DFT results

| Formula | Functional | Remark | Minimum energy thermochemically required for the reaction at 0 K [eV] |
|---|---|---|---|
| gas-phase dissociative ionization e⁻ + SiMe(vinyl) → SiMe⁺ + C2H3 + 2 e⁻ | B2GP-PLYP-D3(BJ)//ωB97X-D3(BJ) | not checked against measurements | 10.58 |
| the gas-phase dissociative ionization e⁻ + AlCl3(NMe3) → AlCl2(NMe3)⁺ + Cl + 2 e⁻ | r²SCAN-D4//ωB97X-D3(BJ) | not checked against measurements | 11.19 |
| gas-phase dissociative electron attachment e⁻ + Ta(NtBu)(OH) → Ta(NtBu) + OH⁻ | r²SCAN-D4//ωB97X-D3(BJ) | not checked against measurements | 3.66 |
| gas-phase EI fragmentation pathway NH2I + e⁻ → NH2 + I⁺ + 2e⁻ | r²SCAN-D4//ωB97X-D3(BJ) | not checked against measurements | 12.09 |